formula; symmetry; case; method; result
CrVO4-type InVO4; -; -; HSE06+BSE; "binding energy Eb of the lowest-energy direct exciton 1.049 eV; lowest optically allowed excitonic transition energy 3.745 eV; index of refraction at 589 nm (excitons included) 2.104"
rhombohedral S; R-3; at 0.5 GPa; HSE06+BSE; binding energy Eb of the lowest-energy direct exciton 0.821 eV
CuBC4N4; P-43m; -1.2% biaxial strain parallel to (111); HSE06+BSE; "binding energy Eb of the lowest-energy direct exciton 1.553 eV; lowest optically allowed excitonic transition energy 3.485 eV; index of refraction at 589 nm (excitons included) 1.967"
Rb2TlPO4; Imm2; -; G0W0+BSE; "binding energy Eb of the lowest-energy direct exciton 1.014 eV; lowest optically allowed excitonic transition energy 4.905 eV; index of refraction at 589 nm (excitons included) 1.842"